DFT results

| Compound | Symmetry | Case | Functional | Remark | Formation energy E_f [eV] |
|---|---|---|---|---|---|
| trigonal NbW3Se5Te3 | #156 | neutral selenium vacancy (site 1 of 5), pure-element reservoirs, 36-atom supercell | rVV10 | - | 3.08 |
| Ga2Al2P3Sb | C2 | neutral Sb-on-Al antisite, 32-atom cell, from the pure elements | LDA | doubtful: it includes the strain energy of another functional's geometry | 2.48 |